Simulation summary

| crystal | symmetry | theory | mean Bader basin volume (Ca) [Å³] | mean Bader basin volume (Rh) [Å³] | mean Bader basin volume (Zn) [Å³] |
|---|---|---|---|---|---|
| tetragonal Zn₉Rh₂Ca | I4₁/amd | r²SCAN | 14.4 | 19.4 | 14.9 |